{"formula": "intermetallic Sc₅Ru₄Al", "sg": "P4/mmm", "xc": "r2SCAN meta-GGA", "electrons per atom (filled shells, Sc 3d)": 1.8, "band centre from the Fermi level (filled shells, Sc 3d) [eV]": -1.80, "electrons per atom (filled shells, Ru 4d)": 7.5, "band centre from the Fermi level (filled shells, Ru 4d) [eV]": -1.73, "electrons per atom (filled shells, Al 3p)": 2.4, "band centre from the Fermi level (filled shells, Al 3p) [eV]": -2.25}
{"formula": "YbTaO₄ (ytterbium tantalate)", "sg": "C2/c", "xc": "r2SCAN meta-GGA", "electrons per atom (filled shells, O 2p)": 4.9, "band centre from the valence band top (filled shells, O 2p) [eV]": -2.61}
{"formula": "K₂PtTeSe", "sg": "Imm2", "xc": "r²SCAN+rVV10", "formation energy [eV/atom]": -0.98}
{"formula": "Sc₂Te₃ (scandium(III) telluride)", "sg": "Fdd2", "xc": "r²SCAN+rVV10", "mean electron effective mass [m_e]": 0.90}